Computed values

At the HSE level, substitutional vanadium on the Al site in 2H-AlN (defect charge 0, total spin 1, approximate point group C3v) shows a total spin-up minus spin-down population of the Al atoms of 0.06 electrons, a total spin-up minus spin-down population of the N atoms of 0.09 electrons and a total spin-up minus spin-down population of the V atoms of 1.85 electrons.
At the PBEsol on HSE06 geometries level, substitutional Pb on the Al site in alpha-Al2O3 (charge state 0, total spin 1/2, approximate point group C3) shows a total spin-up minus spin-down population of the Al atoms of 0.01 electrons, a total spin-up minus spin-down population of the O atoms of 0.69 electrons and a total spin-up minus spin-down population of the Pb atoms of 0.30 electrons.